According to r2SCAN, an In atom (bonded to 5 O; 3.82 Å from the defect) at an O vacancy holding one H (charge +1; as H on metal; the missing O was bonded to 1 In and 2 Zn; nearest metals Zn at 2.0 Å, In at 2.1 Å, Zn at 2.3 Å, Ga at 2.8 Å and Ga at 3.0 Å) in a-InGaZnO₄ (remark: such values missed their lab check, which had only other elements; a learned potential made the glass) has an indium-115 quadrupolar coupling C_Q of 218 MHz and an EFG tensor asymmetry of 0.59.